Computed values

According to r2SCAN with HSE06 band edges, Cr on Ga's site in CuPt-ordered Ga2AsP in R3m (site 3a at 0 0 0) has a number of unpaired spins in charge state +1 of 2, a number of unpaired spins in charge state 0 of 3, a number of unpaired spins in charge state -1 of 4 and a number of unpaired spins in charge state -2 of 5.